First-principles data

According to r2SCAN with HSE06 band edges, NbAu2 on top of GaAs (110) (remark: this method failed its lab check) has a Schottky barrier Φn of 0.69 eV and a Schottky barrier Φp of 0.53 eV. According to r2SCAN+rVV10 with HSE06 band edges, Mo (110) on top of ZrO2 (−111) (baddeleyite structure) has a Schottky barrier Φn of 1.35 eV. According to r2SCAN+rVV10 with HSE06 band edges, I4_1md TaP (001) on an I-43d Sc4C3 (100) substrate (remark: this method failed a lab check: a barrier's change between two metals on one substrate) has a Schottky barrier Φn of 0.74 eV and a Schottky barrier Φp of 0.23 eV. According to r2SCAN, Co_Ni substitutional defect at the interface between NiGe(101) and Ge(111) (impurity sheet density 1.79×10¹⁴ cm⁻²) (remark: an idealized interface; this method failed its lab check) has an electron injection barrier at the contact of 0.26 eV and a p-type Schottky barrier height of 0.10 eV. According to r2SCAN+rVV10 with HSE06 band edges, P-3m1 Sb2Te(0001) on R-3m CdCN2(01-12) (remark: this method failed a lab check: a barrier's change between two metals on one substrate) has a Schottky barrier Φn of 2.55 eV and a Schottky barrier Φp of 1.05 eV. According to r2SCAN with HSE06 band edges, Ni2B on top of Ge (111) (remark: this method failed its lab check) has a Schottky barrier Φn of 0.61 eV and a Schottky barrier Φp of 0.05 eV. According to r2SCAN+rVV10 with HSE06 band edges, P2_1/m MoTe2 (001) on a C2/m As2Te3 (001) substrate (remark: this method failed a lab check: a barrier's change between two metals on one substrate) has a Schottky barrier Φn of 0.54 eV and a Schottky barrier Φp of 0.12 eV. According to r2SCAN, W_Ti substitutional defect at the interface between TiSi(001) and Si(111) (impurity sheet density 1.95×10¹⁴ cm⁻²) (remark: an idealized interface; this method failed its lab check) has an electron injection barrier at the contact of 0.13 eV and a p-type Schottky barrier height of 0.64 eV. At the r2SCAN+rVV10 with HSE06 band edges level, Ag(001) on Ta2O5(111) (B-type pentoxide structure) shows a Schottky barrier Φn of 0.94 eV. According to r2SCAN+rVV10 with HSE06 band edges, P21/c MoO2(010) on Cmcm Ca3VN3(010) (remark: this method failed a lab check: a barrier's change between two metals on one substrate) has a Schottky barrier Φn of 1.44 eV and a Schottky barrier Φp of 0.47 eV. According to r2SCAN+rVV10 with HSE06 band edges, K (110) on top of ZrO2 (001) (baddeleyite structure) has a Schottky barrier Φn of 0.44 eV. At the r2SCAN with HSE06 band edges level, LaIr5 on top of InP (110) (remark: this method failed its lab check) shows a Schottky barrier Φn of 0.23 eV and a Schottky barrier Φp of 1.10 eV. According to r2SCAN with HSE06 band edges, Cd on top of ZnSe (110) (remark: this method failed a lab check: a barrier's change between two contacts on one III–V crystal; this method failed a lab check: a barrier's change between two nitrides or other such compounds on Si or Ge) has a Schottky barrier Φn of 1.01 eV and a Schottky barrier Φp of 1.28 eV. At the r2SCAN with HSE06 band edges level, NiGa on top of 3C-SiC (110) (remark: this method failed its lab check) shows a Schottky barrier Φn of 0.47 eV and a Schottky barrier Φp of 1.75 eV. According to r2SCAN+rVV10 with HSE06 band edges, Cmcm Nb2B3 (010) on a Pn-3m Cu2O (111) substrate (remark: this method failed a lab check: a barrier's change between two metals on one substrate) has a Schottky barrier Φn of 0.89 eV and a Schottky barrier Φp of 1.06 eV. According to r2SCAN+rVV10 with HSE06 band edges, P-3m1 ZrTe2(0001) on I4/mmm Ca4P2O(101) (remark: this method failed a lab check: a barrier's change between two metals on one substrate) has a Schottky barrier Φn of 1.76 eV and a Schottky barrier Φp of 0.27 eV. At the r2SCAN+rVV10 with HSE06 band edges level, P6/mmm HfB2 (11-20) on a Pca2_1 HfO2 (100) substrate (remark: this method failed a lab check: a barrier's change between two metals on one substrate) shows a Schottky barrier Φn of 2.15 eV and a Schottky barrier Φp of 3.89 eV. At the r2SCAN+rVV10 with HSE06 band edges level, P6_3/mmc Nb4AlC3 (0001) on a Pnma BaH2 (100) substrate (remark: this method failed a lab check: a barrier's change between two metals on one substrate) shows a Schottky barrier Φn of 0.84 eV and a Schottky barrier Φp of 3.05 eV. At the r2SCAN with HSE06 band edges level, Ni3Si on top of Si (001), with B segregation (remark: this method failed its lab check) shows a Schottky barrier Φn of 0.57 eV and a Schottky barrier Φp of 0.55 eV. According to r2SCAN+rVV10 with HSE06 band edges, Fm-3m Ag (110) on an Ia-3 Lu2O3 (110) substrate (remark: this method failed a lab check: a barrier's change between two metals on one substrate) has a Schottky barrier Φn of 2.53 eV and a Schottky barrier Φp of 3.19 eV. According to r2SCAN with HSE06 band edges, NiSi on top of Si (111), with As segregation (remark: this method failed its lab check) has a Schottky barrier Φn of 0.51 eV and a Schottky barrier Φp of 0.61 eV. At the r2SCAN+rVV10 with HSE06 band edges level, I4/mmm HfH2 (101) on an I4/mmm Ba2ZrO4 (001) substrate (remark: this method failed a lab check: a barrier's change between two metals on one substrate) shows a Schottky barrier Φn of 0.24 eV and a Schottky barrier Φp of 4.37 eV. At the r2SCAN with HSE06 band edges level, TaNi3 on top of In2AsP (001) (remark: this method failed its lab check) shows a Schottky barrier Φn of -0.10 eV and a Schottky barrier Φp of 0.85 eV. At the r2SCAN with HSE06 band edges level, Cu2Sb on top of BeTe (001) (remark: this method failed its lab check) shows a Schottky barrier Φn of 1.89 eV and a Schottky barrier Φp of 0.52 eV.